Simulation summary

Zr3AsTe3 in P21/m was studied in r2SCAN+rVV10, where its shortest Zr–As bond length equals 2.64 Å and its shortest Zr–Te bond length equals 2.86 Å.
Sr5Cu2Zn5 in C2/m was studied in r²SCAN, where its reflectivity for light of wavelength 450 nm equals 54 %, its reflectivity for light of wavelength 550 nm equals 65 %, its reflectivity for light of wavelength 633 nm equals 70 % and its reflectivity for light of wavelength 650 nm equals 71 %.
Within r2SCAN+rVV10, CaAl2(NH2)8 in Pc is found to have an effective mass of electrons of 0.49 mₑ.
KSbBr2F4 in P42/m was studied in r²SCAN, where its modulus of the antimony nuclear quadrupole coupling e²Qq/h equals 79.0 MHz, its maximum antimony nuclear quadrupole resonance (NQR) frequency equals 23.6 MHz, its EFG tensor eigenvalue Vzz for Br equals 53.8 ×10²¹ V/m², its quadrupole asymmetry parameter for bromine equals 0.04, its modulus of the bromine nuclear quadrupole coupling e²Qq/h equals 401 MHz and its maximum bromine nuclear quadrupole resonance (NQR) frequency equals 201 MHz.
the rubidium lithium gallium iodide RbLiGaI3 in P2_1/m, No. 11 was studied in r2SCAN+rVV10, where its formation energy per atom equals -1.09 eV atom⁻¹.
Within r2SCAN+rVV10, the calcium tin telluride CaSn3Te4 in I4/mmm, No. 139 is found to have an elastic constant C11 of 125 GPa, an elastic constant C12 of 5.9 GPa, an elastic constant C13 of 6.3 GPa, an elastic constant C33 of 123 GPa, an elastic constant C44 of 15.2 GPa and an elastic constant C66 of 16.1 GPa.
Within r²SCAN, the copper mercury sulfide Cu2HgS in I-42d, No. 122 is found to have a mean Bader charge on copper atoms of 0.43 e, a mean Bader charge on mercury atoms of -0.06 e and a mean Bader charge on sulfur atoms of -0.80 e.
Within r²SCAN, Sc2FeIn8 intermetallic in P4/mmm, No. 123 is found to have a mean atomic volume of 22.0 Å^3/atom.
Zr3NiPdAuZn3 in P-6, No. 174 was studied in r²SCAN, where its product of resistivity and electron mean free path along the least favourable axis equals 32.6 ×10⁻¹⁶ Ω m².
the barium tin arsenide BaSn3As3 in R-3, No. 148 was studied in r2SCAN+rVV10, where its shortest Sn–As bond length equals 2.71 Å and its shortest Ba–As bond length equals 3.26 Å.
Within r²SCAN, La2Co2Cu in Immm is found to have a La 5d PDOS per atom integrated over occupied states of 2.5, an EF-referenced center of mass of the occupied La 5d partial DOS of -2.11 eV, a La 4f PDOS per atom integrated over occupied states of 0.2, an EF-referenced center of mass of the occupied La 4f partial DOS of -1.56 eV, a Co 3d PDOS per atom integrated over occupied states of 7.8 and an EF-referenced center of mass of the occupied Co 3d partial DOS of -1.98 eV.
Within r²SCAN, Ca6Ge2O in P2_1/c, No. 14 is found to have an energy offset between the first and second valence bands of 0.00 eV.